cubic Ti$_4$Co$_4$SbAs$_3$ in P$\bar{4}$3m, Nb atom occupying a Ti lattice site (site 1 of 2), 1/8 substitution | DFT-r2SCAN | ΔE$_{sub}$ 1.46 eV
tetragonal YNi$_2$B$_2$C in I4/mmm, Au atom occupying a Ni lattice site, x_Au = 25% | DFT-r2SCAN | density of states N(E) averaged over approximately E$_F$ ± 0.4 eV 0.442 states/eV per atom
orthorhombic Mg$_6$SiGe$_2$ in Immm, (001) facet, 20.2 Å thick | DFT-r2SCAN | computed E$_{gap}$ 0.51 eV
orthorhombic MoW$_2$O$_9$ in Cmmm | DFT (LDA) (remark: doubtful: the gap is so narrow that the bands may be inverted) | directionally averaged hole effective mass (harmonic mean) 1.890 m_0
TiMoTe4 in C2/m, sheet, 1 layer | DFT (LDA) (remark: doubtful: it includes the strain energy of another functional's geometry) | enthalpy of formation -0.29 eV/atom
rhombohedral GaInS$_3$ in R$\bar{3}$ | PBEsol+D3(BJ) | average volume per atom 19.8 A^3/atom
InGaAl2Se6 in P1 | GW (G0W0 from PBE) | computed E$_{gap}$ 2.33 eV
rhombohedral ordered K$_2$Se$_{0.5}$Te$_{0.5}$ in R$\bar{3}$m, (11$\bar{2}$0) facet, 8.3 Å thick | PBEsol+D3(BJ) | electron affinity χ 2.07 eV